Calculated properties

crystal, space group, system, functional, remark, result
tetragonal RbAgZnO2 (rubidium silver zinc oxide), I4mm, on the lattice of RbKZnO2, HSE06, -, calculated band gap 1.51 eV
orthorhombic HfTiVN3 (hafnium titanium vanadium nitride), Imm2, -, TM, -, density of states within about 0.2 eV of the Fermi level 0.522 states/eV per atom
SrLaPt2Ga2, P-3m1, -, r2SCAN+SOC, -, calculated band gap 0.00 eV
In3GaAlAs5, R3m, -, PBEsol, -, lowest optical phonon at the zone centre (negative if imaginary) 33.46 cm⁻¹
orthorhombic ZrTiGe2O8, Immm, at 2.5 GPa, HSE06, -, lattice constant a 5.929 Å; lattice constant b 6.401 Å; lattice constant c 6.529 Å; density 5.526 g/cm³; mean distance to the nearest neighbour 1.914 Å; shortest distance from O to its first shell of neighbours 1.892 Å
monoclinic Sb4S2Te3Se, Pm, -, rVV10, -, formation energy -0.24 eV/atom
orthorhombic Si3Al5, Cmmm, -, r2SCAN, doubtful, density of states within about 0.2 eV of the Fermi level 0.349 states/eV per atom
trigonal LuNi2P2 (lutetium nickel phosphide), P-3m1, -, r2SCAN, -, "resistivity times mean free path, ρλ (along c) 14.04 10⁻¹⁶ Ω m²"